DFT results

Formula  Case  Method  Result
gas-phase abstraction pathway from GeH$_4$ + CF$_3$ to GeH$_3$ + CHF$_3$  -  ωB97X-D3(BJ)  Ge–H interatomic distance for the bond that reacts in the first reactant 1.53 angstrom; Ge-H Mayer BO (reacting bond, reactant 1) 0.96; Hirshfeld atomic charge on germanium in reactant 1 0.24 e
the transition state in the aqueous cleavage of the Ge-H bond of GeH2(GeH3)-H (a cluster model of germanium) by water (helped by NH3)  3 further explicit waters, etchant at 1 mol/L, direct path with no adduct; at this point: Ge-O forms, Ge-H breaks and H transfer  B3LYP-D4/C-PCM  d(Ge–H) for the bond to the leaving group 2.152 angstrom; imag. freq. (abs. value) 1139 cm⁻¹; interatomic distance r(Ge-O) for the developing bond 1.919 angstrom; ∠(forming bond, bond to LG) 174 °
gas-phase protonolysis TS for GeH$_4$ + CH$_3$C(O)OH → GeH$_3$OC(CH$_3$)(O) + H$_2$  singlet-state reaction  ωB97X-D3(BJ)  length of the breaking Ge–H bond 1.83 angstrom; Ge–H Mayer BO (bond being broken) 0.42; length of the breaking H–O bond 1.29 angstrom; H–O Mayer BO (bond being broken) 0.35; Ge···O separation in the nascent bond 2.04 angstrom; MBO of the forming Ge–O bond 0.53
the reactant complex of the gas-phase oxidative addition NiCl2 + GeH4 → NiH(GeH3)Cl2  triplet  ωB97X-D3(BJ)  germanium–hydrogen distance for the bond that the reaction cleaves 1.59 angstrom; MBO(Ge–H) for the bond broken during the reaction 0.67; d(Ni–Ge) for the bond formed by the reaction 2.78 angstrom; Mayer bond order of the new Ni–Ge bond made by the reaction 0.25; d(Ni–H) for the bond formed by the reaction 1.78 angstrom; Mayer bond order of the new Ni–H bond made by the reaction 0.30
transition state in the aqueous cleavage of the Ge-H bond of GeH2(GeH3)-H (a cluster model of germanium) by water (helped by H3PO4)  3 further explicit waters, etchant at 1 mol/L, direct path with no adduct; at this point: Ge-O forms, Ge-H breaks and 2 H transfers  B3LYP-D4/C-PCM  d(Ge–H) for the bond to the leaving group 1.788 angstrom; imag. freq. (abs. value) 761 cm⁻¹; interatomic distance r(Ge-O) for the developing bond 2.293 angstrom; ∠(forming bond, bond to LG) 174 °